DFT results

optB88-vdW gives the (010) PtIrSi2 surface (Pmc21) (18.1 Å thick) a near-Fermi-level density of states (DOS, window half-width ≈ 0.2 eV) of 0.172 states/eV per atom.
PBE+D4 predicts that the (100) Ag3In surface (I4/mmm) (8.4 Å thick) (remark: doubtful: the k-mesh, or the interpolation on it, may be too coarse) has a near-Fermi-level density of states (DOS, window half-width ≈ 0.2 eV) of 0.369 states/eV per atom.
WC predicts that the (110) AgTi surface (P4/nmm) (8.0 Å thick) has a near-Fermi-level density of states (DOS, window half-width ≈ 0.2 eV) of 1.131 states/eV per atom.
PBEsol gives the (100) WTaO4 surface (Cmmm) (10.5 Å thick) a near-Fermi-level density of states (DOS, window half-width ≈ 0.2 eV) of 0.453 states/eV per atom.
PBE gives the (010) surface of MgAl2 (Cmmm) (18.9 Å film) a near-Fermi-level density of states (DOS, window half-width ≈ 0.2 eV) of 0.409 states/eV per atom.
LDA predicts that the (11-20) CaSiGe surface (R3m) (7.8 Å thick) has a near-Fermi-level density of states (DOS, window half-width ≈ 0.2 eV) of 0.418 states/eV per atom.
PBEsol gives the (100) surface of MnFe6 (C2/m) (4.4 Å film) a near-Fermi-level density of states (DOS, window half-width ≈ 0.2 eV) of 1.353 states/eV per atom, an electron spin polarization in an energy window around EF of -12.96 % and a highest spin magnetic moment among all atomic sites of 2.672 μB.
LDA predicts that the (11-20) surface of TiMoC (P3m1) (4.5 Å film) has a near-Fermi-level density of states (DOS, window half-width ≈ 0.2 eV) of 0.882 states/eV per atom.
PBEsol gives the (10-10) Sn4CuAu3 surface (P-3m1) (3.7 Å thick) a near-Fermi-level density of states (DOS, window half-width ≈ 0.2 eV) of 0.476 states/eV per atom.
r2SCAN predicts that ZrHf5 (P-6m2) has a near-Fermi-level density of states (DOS, window half-width ≈ 0.2 eV) of 0.667 states/eV per atom.
LDA gives the (001) surface of rock-salt TiN (Fm-3m) (8.5 Å film) a near-Fermi-level density of states (DOS, window half-width ≈ 0.2 eV) of 0.498 states/eV per atom.
LDA gives Ti2S3Se (Cm) (remark: doubtful) a near-Fermi-level density of states (DOS, window half-width ≈ 0.2 eV) of 0.357 states/eV per atom.
r2SCAN predicts that TiWC2 (R-3m) has a near-Fermi-level density of states (DOS, window half-width ≈ 0.2 eV) of 0.286 states/eV per atom and a Fermi-surface average of vF of 6.399 10⁵ m/s.
PBE predicts that the (110) Hf surface (Fm-3m) (18.7 Å thick) has a near-Fermi-level density of states (DOS, window half-width ≈ 0.2 eV) of 1.365 states/eV per atom.
PBEsol predicts that the (001) PtAs2 surface (C2/m) (16.6 Å thick) has a near-Fermi-level density of states (DOS, window half-width ≈ 0.2 eV) of 0.410 states/eV per atom.
LDA predicts that the (110) surface of CoNiAl2 (P4/mmm) (7.9 Å film) has a near-Fermi-level density of states (DOS, window half-width ≈ 0.2 eV) of 0.585 states/eV per atom.